Calculations on dicarbonyl(methylcyclopentadienyl)(nitrosyl)molybdenum adsorbed on a full inhibitor layer of butanethiol (bound by BuSH → C4H9S* + ½ H2; 6.1 per nm²), less one molecule per cell, on bare W(110) slab (A = 1.48 nm² per cell) with r2SCAN+rVV10 (remark: not checked against measurements; it binds more strongly between the inhibitors; the reference layer relaxed to a lower form) yield an E_ads of the molecule (negative = bound) of -0.65 eV.

Calculations on (cyclopentadienyl)tris(dimethylamido)hafnium adsorbed on amorphous HfO2 with 6.7 F per nm² (1.19 nm² cell) with optB88-vdW//r2SCAN+rVV10 (remark: not checked against measurements; one patch of a glass that a learned potential made; the slab has a lower form) yield an E_ads of the molecule (negative = bound) of -2.21 eV.

Calculations on dicarbonyl(cyclopentadienyl)cobalt adsorbed on TiN(111), with a full layer of O in the places of the next N, and H on one O in three (0.93 nm² cell) with rev-vdW-DF2//r2SCAN+rVV10 (remark: not checked against measurements) yield an E_ads of the molecule (negative = bound) of -0.84 eV.

With optB88-vdW//r2SCAN+rVV10, we obtain for tricarbonyl(trimethylenemethane)ruthenium adsorbed on a full inhibitor layer of (tert-butyl)(dimethylamino)dimethylsilane (bound by SiMe2(tBu)(NMe2) + H* → SiC6H15* + C2H7N; 0.7 per nm²) on model SiOCH: methylated a-SiO2, 2.8 Si-CH3 nm⁻², 1.4 OH nm⁻² (A = 1.45 nm² per cell) (remark: not checked against measurements; one patch of a glass that a learned potential made; the slab may have a lower form) an E_ads of the molecule (negative = bound) of -0.77 eV.